First-principles data

ZnWNb2 [P4/mmm] by PET-OMat-S (machine-learned potential) => shear modulus (VRH average) 68.71 GPa, Young's modulus (Voigt–Reuss–Hill average) 181.9 GPa, elastic stiffness coefficient c11 277.6 GPa, elastic stiffness coefficient c12 141.4 GPa, elastic stiffness coefficient c13 124.0 GPa, elastic stiffness coefficient c33 224.3 GPa
ZnBe2Se3 [Cc], +1.2% biaxial strain parallel to (001) by r2SCAN meta-GGA (remark: without LO-TO splitting) => highest optical phonon frequency at Γ 517 cm-1
Al2MgGeN4 [I-42m] by PET-MAD-S 1.6 (machine-learned potential) => shear modulus (VRH average) 115.0 GPa, Young's modulus (Voigt–Reuss–Hill average) 285.4 GPa, elastic stiffness coefficient c11 276.7 GPa, elastic stiffness coefficient c12 127.3 GPa, elastic stiffness coefficient c13 145.7 GPa, elastic stiffness coefficient c33 259.9 GPa
Al [P6/mmm] by DFT (PBEsol) (remark: without LO-TO splitting) => highest optical phonon frequency at Γ 318 cm-1
GaAlIn2As2PSb [Pm] by HSE06 hybrid DFT => theoretical bandgap energy 0.4 eV
Au2Cd3 [P-3m1] by optB88-vdW (remark: without LO-TO splitting) => highest optical phonon frequency at Γ 157 cm-1
Mg3HgTe4 [P-43m], +1.5% uniaxial strain along [001] by r2SCAN meta-GGA (remark: without LO-TO splitting) => highest optical phonon frequency at Γ 268 cm-1
AlCrSe3 [Cmc21] by r2SCAN+rVV10 (remark: without LO-TO splitting) => highest optical phonon frequency at Γ 416 cm-1